With RPBE//rev-vdW-DF2, we obtain for Mo(PF$_{3}$)$_{6}$(g) + 2 O$_{3}$(g) → Mo(s) + 6 POF$_{3}$(g) (remark: this method missed its lab check, putting depositions too far uphill) a reaction energy without zero-point or thermal corrections of -16.55 eV, a Δ$_{r}$G at 200 °C, p$_{i}$ = 1 bar for every gas of -18.56 eV, a Δ$_{r}$G at 300 °C, p$_{i}$ = 1 bar for every gas of -18.97 eV and a Δ$_{r}$G at 400 °C, p$_{i}$ = 1 bar for every gas of -19.36 eV. Calculations on the reaction Ti(C6H6)2(g) + 6 AlH(CH3)2(g) → TiAl(s) + 5 Al(CH3)3(g) + 3/2 C6H6(g) with r²SCAN+rVV10//rev-vdW-DF2 (remark: this method missed its lab check, putting depositions too far uphill) yield a reaction energy without zero-point or thermal corrections of -5.17 eV, a Δ$_{r}$G at 200 °C, p$_{i}$ = 1 bar for every gas of -4.22 eV, a Δ$_{r}$G at 300 °C, p$_{i}$ = 1 bar for every gas of -4.14 eV and a Δ$_{r}$G at 400 °C, p$_{i}$ = 1 bar for every gas of -4.06 eV. With optB88-vdW//rev-vdW-DF2, we obtain for the reaction Ru(CH2CHCHCH2)(PhEt)(g) + 24 O3(g) → Ru(s) + 12 CO2(g) + 8 H2(g) + 24 O2(g) (PhEt: ethylbenzene) (remark: this method missed its lab check, putting depositions too far uphill) a reaction energy without zero-point or thermal corrections of -80.54 eV, a Δ$_{r}$G at 200 °C, p$_{i}$ = 1 bar for every gas of -93.81 eV, a Δ$_{r}$G at 300 °C, p$_{i}$ = 1 bar for every gas of -96.38 eV and a Δ$_{r}$G at 400 °C, p$_{i}$ = 1 bar for every gas of -98.91 eV. With r²SCAN+rVV10//rev-vdW-DF2, we obtain for the overall reaction RhF$_{6}$(g) + (3/2) CH$_{3}$OH(g) = Rh(s) + (3/2) CO(g) + 6 HF(g) (remark: this method missed its lab check, putting depositions too far uphill) a reaction energy without zero-point or thermal corrections of -4.61 eV, a Δ$_{r}$G at 200 °C, p$_{i}$ = 1 bar for every gas of -8.25 eV, a Δ$_{r}$G at 300 °C, p$_{i}$ = 1 bar for every gas of -8.95 eV and a Δ$_{r}$G at 400 °C, p$_{i}$ = 1 bar for every gas of -9.64 eV.